compound, symmetry, case, theory, remark, result, expt.
ordered Mg0.5Zn0.5SiP2, "I-4, #82", "Ga_Zn, 1 of 5 replaced", r2SCAN meta-GGA, -, unit-cell edge length a 5.532 Å; lattice constant c 10.40 Å; average bond length at the dopant site (4 nearest neighbors) 2.405 Å; relative change in volume per atom -0.082 %, -
Ba2ScBiO6, R-3, "Cl substituting for O, 1 in 18", HSE06 hybrid DFT, doubtful: it includes the strain energy of another functional's geometry, energy of substitution 2.0 eV, -
Mo2WTa, -, "(010) surface slab, thickness ≈ 9 Å, indices referred to the ordered cell, Ti substituted for the outermost Mo", r2SCAN meta-GGA, -, WF 4.8 eV, -
ordered MoS0.25Se1.25Te0.5, "P1, #1", "V_Se^{0} (site 3 of 5), 24-atom supercell, referenced to the pure elements", HSE06 hybrid DFT, doubtful: it includes the strain energy of another functional's geometry, ΔEf 3.3 eV, -
GeBi4S7, "Cm, #8", "Sb_Bi (site 2 of 4), 1 of 12 replaced", r2SCAN+rVV10, -, unit-cell edge length a 13.02 Å; length of lattice vector b 3.959 Å; lattice constant c 11.95 Å; average bond length at the dopant site (6 nearest neighbors) 2.817 Å; relative change in volume per atom 0.191 %, -
ZnPd5, "C2/m, #12", -, SG4, -, density of states N(E) averaged over approximately EF ± 0.4 eV 1.140 states/eV per atom, -
AlPdSr2, "R3m, #160", "(11-20) facet, film thickness 4.4 Å", DFT (PBEsol), -, WF 2.9 eV, -
BaPt2Sb2, C2/m, "(110) surface, 4.8 Å film", DFT-LDA, -, calculated band gap 0.0 eV, "bulk BaPt2Sb2 (monoclinic variant of CaBe2Ge2 type, C2/m): band gap 0 eV (a metal, no gap)"
ordered CdS0.5Se0.5, "I-42d, #122", "(110) facet, film thickness 4.2 Å", r2SCAN meta-GGA, -, conduction band minimum below the vacuum level 3.7 eV, -
Ti2HfGeO8, "Immm, #71", "(010) facet, film thickness 9.7 Å", LDA+U, -, ionization potential 7.4 eV, -
Sn3Pb5SSe7, "Pm, #6", "Ga_Sn (next to 2 S and 4 Se), 1 of 6 replaced", HSE06 hybrid DFT, -, calculated HOMO-LUMO energy gap ΔEHL 0.000 eV, -
SnPbBiLaO6, "R3, #146", -, vdW-DF, -, cell volume per atom 17 A^3/atom, -
Ga2V5Si, "Fmmm, #69", "Si_Ga^{0}, supercell size: 32 atoms", vdW-DF3-opt1, -, density of states N(E) averaged over approximately EF ± 0.4 eV 0.612 states/eV per atom, -
ordered La3AsSe0.5S1.5, "C2/m, #12", "V_S^{0} (site 1 of 2), 36-atom supercell, referenced to the pure elements", HSE06 hybrid DFT, doubtful: it includes the strain energy of another functional's geometry, ΔEf 5.0 eV, -
Ga4NiGd, "P21/m, #11", -, HSE06 hybrid DFT, -, density of states N(E) averaged over approximately EF ± 0.4 eV 0.246 states/eV per atom; spin polarization P close to the Fermi level 1.96 %; maximum site-projected spin moment 7.103 μB, -
BeRbF3, "P212121, #19", -, DFT (PBEsol), -, bulk modulus B 20 GPa, -